DFT results

strontium magnesium gold antimonide Sr2MgAu3Sb4 [P-4m2, no. 115] by r2SCAN+rVV10 → bare intraband plasma frequency ħω_p 4.12 eV, unscreened plasma energy (minimum over polarisation directions) 0.88 eV, lowest plasmon energy ħω_pl 12.18 eV, solar absorptance of an opaque sample 51 %, visible transmittance T_vis at a film thickness of 10 nm 27 %, width of the hyperbolic region 0.78 eV
barium manganese sulfide BaMnS3 [Pnma, no. 62] by r2SCAN → mean Bader atomic volume of barium 26.2 Å³, mean Bader atomic volume of manganese 8.9 Å³, mean Bader atomic volume of sulfur 25.9 Å³